Calculated properties

Calculations on ruthenium at the germanium position in tetragonal GeO₂ (charge 0, spin 1, about D2h symmetry, nucleus: Ge with 6 O at 1.86 to 1.92 Å, 2.91 Å from the atom with the most spin, mean of 2 alike) with r2SCAN on HSE06 geometries (remark: the isotropic part lacks core polarization) yield an a_iso(⁷³Ge) of 4.70 MHz and a ⁷³Ge dipolar hyperfine constant T (A∥ = a_iso + 2T) of 0.09 MHz.

With ωB97X-D3(BJ), we obtain for the gas-phase TS for protolytic formation of Pt(CH₃O)₂(CO)₂ from Pt(CH₃O)(CH₃)(CO)₂ and CH₃OH with release of CH₄ (on the singlet potential energy surface) a d(H–C) of the forming bond of 1.36 angstrom and a Mayer bond order (MBO) of the H–C bond being formed of 0.51.

Calculations on the recoil ejection of Al from the surface of AlN(0001), with three F for every four top Al atoms (kick along the outward normal to the Al atom, which has 3 Al-N and 2 Al-F bonds to the surface and lies 1.69 Å below the highest atom, 1.00 nm² cell at 0 K) with r2SCAN molecular dynamics (remark: not checked against measurements; it passes close to another atom; from the kinematics of one elastic head-on hit from behind, so not a sputtering threshold) yield a kinematic minimum of the He ion energy for producing the threshold recoil of 38.9 eV, a kinematic minimum of the Ne ion energy for producing the threshold recoil of 17.9 eV, a kinematic minimum of the Ar ion energy for producing the threshold recoil of 18.2 eV, a kinematic minimum of the Kr ion energy for producing the threshold recoil of 23.8 eV, a kinematic minimum of the Xe ion energy for producing the threshold recoil of 31.0 eV and an electron energy at which the maximum energy transfer T_max equals the threshold recoil energy of 183 keV.

Calculations on the etch step (*O)2SiF2 + Cl(g) → (*O)SiClF2 + *O• (Cl• breaking the Si-O back bond, from the Si side; once the site has reacted with 1 HF) on amorphous SiO₂ surface with an F coverage of 4.1 nm⁻² (Si site with initial d(Si–F) = 1.56, 1.57 Å and d(Si–O) = 1.60, 1.60 Å, 1.45 nm² supercell) with ωB97M-V//r2SCAN+rVV10 (remark: r2SCAN+rVV10 missed its lab check on barriers; one patch of a glass that a learned potential made; one site of one small amorphous model; semilocal DFT tends to lower or remove radicals' barriers; the surface is metastable, as it has a lower form) yield an activation barrier relative to the adsorbed state of 1.53 eV and a max_(i<j) (E_j − E_i) along the reaction path of 1.53 eV.

Calculations on the reaction Si-O + CH3OH → Si-OCH3 + H-O of one molecule with one Si-O bond in organosilicate glass (SiCOH) with one methyl group to three Si (modelled as Si30C10O55H30) (at one 1.64 Å bond picked as typical, with the attacked Si bonded to 3 O and 1 C, and the leaving O to 2 Si at an angle of 132° to the bond) with transition-state theory on r2SCAN+rVV10 (remark: not checked against measurements; the glass is a bond-switching model; may be several orders of magnitude too high; no tunnelling or back reaction) yield a log10 rate coefficient (s⁻¹, molecule already at the bond, 25 °C) of -14.9 and a lg r at 25 °C (reaction frequency r per bond in s⁻¹, gas uptake equilibrated at 1 bar) of -15.4.

With HSE06, we obtain for cadmium at the niobium position in zeta-Nb₂O₅ (Δμ_i = 0 for all elements, relative to the elemental phases) (remark: a hybrid suits this metal reservoir poorly; not checked against measurements) a defect formation energy E^f for a mid-gap Fermi level of 8.85 eV, a stable charge state q at midgap E_F of -3 e, a ΔE_f(q = +3) with the Fermi energy at the VBM of 6.66 eV, a ΔE_f(q = +2) with the Fermi energy at the VBM of 7.46 eV, a ΔE_f(q = +1) with the Fermi energy at the VBM of 8.68 eV and a ΔE_f(q = -3) with the Fermi energy at the VBM of 14.97 eV.

Calculations on cubic zinc-blende AlN with 12.5% of the cations substituted by Be and 12.5% by Hf (relaxed lattice parameters and positions (zero stress), one Al₃₆Be₆Hf₆N₄₈ SQS, no configurational averaging) with r2SCAN+rVV10 yield a CN_eff(N) of 3.9 and an average first-shell bond length of N of 1.901 angstrom.

With HSE06, we obtain for erbium at the magnesium position in MgAl₂O₄ spinel (Δμ_i = 0 for all elements, relative to the elemental phases) (remark: the guest's 4f shell is frozen; not checked against measurements) a defect formation energy E^f for a mid-gap Fermi level of -0.45 eV, a stable charge state q at midgap E_F of 1 e and a ΔE_f(q = +1) with the Fermi energy at the VBM of -4.04 eV.

With rev-vdW-DF2, we obtain for CH₂CHCCH adsorbed on the Ir(100) surface (remark: this method missed its lab check) an energy of adsorption (negative = exothermic) of -4.53 eV and a formation energy referenced to gas-phase CH₄ and H₂ of 2.37 eV.

Calculations on Al-doped polar orthorhombic Hf₀.₂₅Zr₀.₇₅O₂ (Pca2₁) with Al on 6.25% of cation sites and charge-compensating vacancies on 1.56% of O sites (stress-free, one Zr₂₃Hf₇Al₂O₆₃ SQS, monodomain, 1 = long axis, 3 = polarization direction with fluorite as the nonpolar reference) with r2SCAN+rVV10 yield a C33 at fixed internal atomic coordinates of 443 GPa.

With TASK on r2SCAN+rVV10 geometries, we obtain for 2H-MoTe₂ (P63/mmc) with a substitutional I_Te density of 5.4×10²⁰ cm⁻³ (2.08% of the Te sublattice) (layered bulk, neutral dopants in a periodic supercell, undoped r2SCAN+rVV10 lattice parameters, without SOC) (remark: not checked against measurements; the conduction band edge is ill-defined) an energy shift upon doping of the lowest majority-spin level of the split conduction band minimum of -0.141 eV, a share of spectral weight held by the lowest level resulting from the splitting of the majority-spin CBM of 39 %, a doping-induced shift of the second-lowest sublevel of the split conduction band edge (majority spin) of -0.013 eV and a majority-spin spectral weight of the second-lowest level of the split bottom of the conduction band of 55 %.

Calculations on an In vacancy near the heterointerface of In₀.₅Ga₀.₅As grown pseudomorphically on InP(001) (6.7 Å deep in InP, measured from interface 1, 4-fold coordinated by P) with HSE06 (remark: one site in one model; one charge is only metastable; the defect moves or rebonds away from this site; this method missed its lab check; includes rebonding) yield a configuration-coordinate difference ΔQ between the +1 and -3 charge states of 18.0 amu^½ Å.

Calculations on the fourth transition state in the aqueous oxidation of the In-P bond of In(OH)2(H2O)-PH2 (a cluster model of InP) by H2O2 (3 further explicit waters, etchant at 1 mol/L, multistep oxidation; at this point: 2 H transfers) with B3LYP-D4/C-PCM yield an interatomic distance r(In-P) for the bond to the departing group of 2.667 angstrom and an imaginary frequency (absolute value) of 968 cm^-1.

Calculations on cubic zinc-blende Zn₀.₆₇Mg₀.₃₃O with Y substituted on 12.5% of the cation sites and 6.25% of the cation sites left vacant for charge compensation (relaxed lattice parameters and positions (zero stress), one Zn₂₃Mg₁₆Y₆O₄₈ SQS, no configurational averaging) with LDA (remark: not checked against measurements) yield a relative energy with respect to the wurtzite phase of 30.3 meV per formula unit.

With r2SCAN+rVV10, we obtain for (001)-oriented monoclinic P21/c Hf₀.₅Zr₀.₅O₂ between two O-ended RuO₂(100) electrodes, short-circuited (8 cation planes thick, ordered alloy, clamped to the polar phase's lattice, twofold axis a along the polar phase's long axis, rutile RuO2 strained to fit the film, abrupt single-domain model) (remark: not checked against measurements) a zero-field P_z of the mid-film structure (cubic fluorite reference) of 0.0 μC cm⁻², a D at the film center of 0.0 μC cm⁻² and an out-of-plane strain ε_zz in the middle of the film (vs. bulk at the same in-plane lattice constants) of 0.3 %.

Calculations on a P atom (bonded to 3 H, and to Cu of the surface) of intact adsorbed PH3 on clean Cu(100) (adsorbed at a surface density of 0.99 × 10¹⁴ per cm²) with r2SCAN on r2SCAN+rVV10 geometries yield a net Bader charge of the phosphorus atom in the ground state of 1.51 e, a Bader charge on P in the core-hole state, including the charge of the hole of 0.25 e and an increase in the adsorbate's Bader electron population with the core hole (an overestimate of the charge transfer) of 0.70.